Calculated properties

r2SCAN gives Ba4LaO4N in I4 a magnetic moment per atom of 0.00 μ_B/atom. G0W0 from r²SCAN gives cinnabar (HgS) in P3221 a calculated Eg,dir − Eg (G0W0, no excitonic effects) of 0.03 eV. r2SCAN gives Mg7Pt2Au2 in Imm2 a bulk elastic modulus of 77 GPa. r²SCAN+rVV10 gives a (10-17)-oriented surface of ordered AcTe0.5Se0.5 in R-3m a surface energy per unit area of 0.81 J/m². r2SCAN predicts that a (121)-oriented surface of In8Mo(PF6)7F6 in P-1 has a surface energy per unit area of 0.10 J/m². r2SCAN predicts that a (10-14)-oriented surface of LaGd2Ni9 in R-3m has a surface energy per unit area of 1.66 J/m². r2SCAN predicts that a (021)-oriented surface of La3AgSn3 in Cmcm has a surface energy per unit area of 0.79 J/m². r²SCAN+rVV10 gives K7NaPb4Cl16 in Cm a mean atomic volume of 30.0 Å^3/atom. r2SCAN predicts that Ga3SiCN3 in P3m1 has a heat of formation of -0.57 eV/atom. r2SCAN predicts that a (20-1)-oriented surface of Sr2Ti6O13 in C2/m has a surface energy per unit area of 0.83 J/m². an optimally tuned hybrid (PBE-based, with a spin-orbit correction) predicts that LiCuO in I4/mmm has a calculated smallest vertical gap minus fundamental gap at the optimally tuned hybrid level of 0.70 eV. r²SCAN+U gives HoMnO3 in Pnma (remark: 4f moments left out) a magnetic moment per atom of 0.80 μ_B/atom. r2SCAN gives Cu2ZnSiTeS3 in Cm a calculated density of 4.65 g/cc, a formation energy with respect to competing phases of 50 meV atom⁻¹ and an E_coh of 3.65 eV/atom. PBEsol gives La8V7WO32 in P1 a bulk elastic modulus of 109 GPa. r2SCAN predicts that Ni4Si in I4/m has a shear modulus μ of 71 GPa and a Young's modulus of 193 GPa. DD-r²SCANH with spin-orbit coupling gives kyawthuite (BiSbO4) in C2/c a DD-r²SCANH direct–fundamental gap difference Eg,dir − Eg of 0.09 eV.